Computed values

1. cesium lanthanum tin oxide (CsLaSn2O6) (P4/mmm), -0.5% uniaxial strain along [001]: r²SCAN+rVV10 (remark: doubtful) directional harmonic mean hole mass ⟨1/m_h*⟩⁻¹ 2.184 mₑ
2. Cl1 H1 S1 Ti1 (R3m), -0.8% biaxial strain in the (0001) plane: DFT-LDA directional harmonic mean hole mass ⟨1/m_h*⟩⁻¹ 1.140 mₑ, strain energy 1.559 meV per atom, mean in-plane stress σ_∥ (positive = tensile) -2.159 GPa
3. Ba1 H1 Mg1 N1 (P6_3mc): DFT (r2SCAN) (remark: doubtful) directional harmonic mean hole mass ⟨1/m_h*⟩⁻¹ 1.719 mₑ
4. Ir1 Li1 O6 Si2 (R3): DFT (PBEsol) (remark: doubtful) directional harmonic mean hole mass ⟨1/m_h*⟩⁻¹ 3.842 mₑ
5. Ge1 Mg1 O6 Te1 (P312): SCAN (remark: doubtful) directional harmonic mean hole mass ⟨1/m_h*⟩⁻¹ 2.960 mₑ
6. As1 In2 Li1 S2 (I-4m2): DFT-LDA directional harmonic mean hole mass ⟨1/m_h*⟩⁻¹ 0.239 mₑ
7. orthorhombic zinc germanium nitride, +1% uniaxial strain along [001]: DFT (r2SCAN) directional harmonic mean hole mass ⟨1/m_h*⟩⁻¹ 0.535 mₑ, strain energy 1.238 meV per atom, uniaxial stress σ (positive in tension) 3.304 GPa
8. orthorhombic tantalum(V) nitride, -3% uniaxial strain along [001]: DFT (r2SCAN) directional harmonic mean hole mass ⟨1/m_h*⟩⁻¹ 0.502 mₑ, strain energy 13.42 meV per atom, uniaxial stress σ (positive in tension) -11.13 GPa
9. yttrium scandium tantalum oxide (YScTa2O8) (I-4): DFT (PBEsol) (remark: doubtful) directional harmonic mean hole mass ⟨1/m_h*⟩⁻¹ 1.777 mₑ
10. Lu6TeO12 (R-3): MS2 directional harmonic mean hole mass ⟨1/m_h*⟩⁻¹ 2.118 mₑ
11. C4H4N6S2 (C2/c), at 8 GPa: DFT-LDA directional harmonic mean hole mass ⟨1/m_h*⟩⁻¹ 1.775 mₑ
12. C2H6Zn (P2_1/c), at 8 GPa: DFT-LDA directional harmonic mean hole mass ⟨1/m_h*⟩⁻¹ 1.235 mₑ
13. Kr (krypton) (P6_3/mmc), at 8 GPa: r²SCAN+D3(BJ) directional harmonic mean hole mass ⟨1/m_h*⟩⁻¹ 1.077 mₑ
14. Mg2 O6 Sb1 Y1 (R3), +1.2% shear strain between [0001] and [1-100]: HSEsol (remark: doubtful) directional harmonic mean hole mass ⟨1/m_h*⟩⁻¹ 3.276 mₑ
15. cesium gold germanide (Cs3AuGe4) (Pmmn), -1.5% uniaxial strain along [010]: DFT-LDA directional harmonic mean hole mass ⟨1/m_h*⟩⁻¹ 0.452 mₑ
16. Be2Si2P3Sb (C2): GLLB-SC directional harmonic mean hole mass ⟨1/m_h*⟩⁻¹ 0.285 mₑ